formula & symmetry & case & theory & remark & result & measured \\
\hline
Ti$_{3}$PdZn$_{2}$ & P4mm & - & r2SCAN meta-GGA & - & E$_{form}$ -0.35 eV/atom & - \\
Mg$_{4}$Ni & I4/m & - & r2SCAN meta-GGA & - & calculated density 2.79 g cm⁻³; formation energy ΔE$_{cp}$ relative to the most competing phases 21 meV atom⁻¹; cohesive energy E$_{c}$ 2.35 eV/atom; N(E$_{F}$) 0.33 per eV per atom & - \\
Bi2GeO5 & Cmc21 & - & HSE06 hybrid DFT & - & computed smallest valence-to-conduction band separation at the same k-point 3.90 eV; computed E$_{g}$ (with SOC) 3.47 eV & Bi2GeO5 (orthorhombic, Cmc21): optical gap = 3.35 eV (powder, nanostructure, from absorption edge near 370 nm, nanosheet microflowers, UV-vis diffuse reflectance) \\
Sc$_{2}$Mg$_{2}$Zr & I4/mmm & - & r2SCAN meta-GGA & - & average volume per atom 23.3 Å^3/atom & - \\
ErFeRu & Imma & - & r2SCAN+rVV10 & - & E$_{form}$ -0.29 eV/atom & - \\
Sr$_{15}$Ni$_{16}$VO$_{48}$ & P1 & - & r2SCAN+U & - & rigidity modulus 47 GPa; Young modulus 120 GPa & - \\
LiTiSi$_{2}$O$_{6}$ pyroxene & - & - & r2SCAN meta-GGA & - & E$_{form}$ -2.97 eV/atom & - \\
LiBaSb & P63/mmc & (20-21) surface & r2SCAN+rVV10 & may be polar & surface energy γ 0.72 J m⁻² & - \\
Mg$_{5}$VO$_{6}$ & C2/m & v$_\text{V}^{0}$ defect & r2SCAN+U & - & net magnetic moment of the vacancy supercell relative to the pristine supercell 2.15 μB & - \\
Sc$_{4}$C$_{3}$ & I-43d & - & r2SCANh & - & computed smallest valence-to-conduction band separation at the same k-point 1.04 eV; calculated density 3.84 g cm⁻³; formation energy ΔE$_{cp}$ relative to the most competing phases -48 meV atom⁻¹ & - \\
BiSe$_{2}$ (bismuth diselenide) & C2/m & - & r2SCAN+D4 & - & total magnetic moment per atom 0.00 μ_B/atom & - \\
Rb$_{2}$CO$_{3}$ (rubidium carbonate) & P2$_{1}$/c & - & r2SCAN meta-GGA & - & rigidity modulus 11 GPa; Young modulus 28 GPa & - \\
Y2Ni2In & Cmmm & (061) surface, no spin & DFT (PBEsol) & - & surface energy γ 1.37 J m⁻² & - \\
Sc$_{7}$Ag$_{2}$Te$_{2}$ & Imm2 & - & r2SCAN+rVV10 & - & calculated density 5.14 g cm⁻³; formation energy ΔE$_{cp}$ relative to the most competing phases 37 meV atom⁻¹; cohesive energy E$_{c}$ 4.29 eV/atom; N(E$_{F}$) 0.76 per eV per atom & - \\
Ta8Fe & R-3 & - & r2SCAN meta-GGA & - & total magnetic moment per atom 0.00 μ_B/atom & - \\
V$_{2}$Al$_{5}$Ge$_{5}$ & Cmcm & - & DFT (PBEsol) & - & calculated density 5.13 g cm⁻³; formation energy ΔE$_{cp}$ relative to the most competing phases -15 meV atom⁻¹; N(E$_{F}$) 0.30 per eV per atom & - \\
Rh2ZrGa & I4/mmm & - & r2SCAN meta-GGA & - & average volume per atom 15.5 Å^3/atom & - \\
Sc$_{4}$Bi$_{3}$Se & Cmmm & - & r2SCAN+rVV10 & - & elongation of the Wulff shape 1.1; Wulff shape flatness 1; surface energy weighted by Wulff facet area fractions 0.61 J m⁻²; nanoparticle formation energy (size 5 nm) -0.929 eV/atom & - \\
La$_{16}$Bi$_{16}$O$_{47}$Se & P1 & - & B3LYP & - & average volume per atom 20.7 Å^3/atom & - \\
Mg$_{6}$Rh & Cmcm & - & r2SCAN meta-GGA & - & rigidity modulus 26 GPa; Young modulus 67 GPa & - \\
La2Bi4O9 & P21/c & - & r2SCAN meta-GGA & - & calculated density 7.70 g cm⁻³; formation energy ΔE$_{cp}$ relative to the most competing phases 90 meV atom⁻¹; cohesive energy E$_{c}$ 4.89 eV/atom & - \\
K$_{2}$In$_{2}$Te$_{3}$ & C2/m & - & HSE06 hybrid DFT & - & computed smallest valence-to-conduction band separation at the same k-point 1.63 eV; computed E$_{g}$ (with SOC) 1.51 eV & - \\
CoIrBe$_{2}$ & Fm-3m & - & r2SCAN meta-GGA & - & average volume per atom 10.0 Å^3/atom & - \\
MnNi$_{5}$ & Cmmm & - & r2SCAN meta-GGA & - & average volume per atom 11.0 Å^3/atom & - \\